Compound; Space group; Method; Magnetic moment per atom [μB/atom]
SnReF6; #148; DFT (r2SCAN); 0.38